When HfTaSe₂Te₂ (space group Pm) is calculated with PBE+D3(BJ), the density of states within about 0.2 eV of the Fermi level is 0.455 states/eV per atom.
When the (101) surface of L10 PdPt (space group P4/mmm) (13.5 Å film) is calculated with DFT-PBE, the density of states within about 0.2 eV of the Fermi level is 1.939 states/eV per atom.
When a sheet of WS2 (space group Pmn21) (2 layers) is calculated with rev-vdW-DF2, the density of states within about 0.2 eV of the Fermi level is 0.260 states/eV per atom.
We ran DFT-PBE on In₂AlP₃ (indium aluminum phosphide) (space group P-3m1) and found that its density of states within about 0.2 eV of the Fermi level is 0.480 states/eV per atom.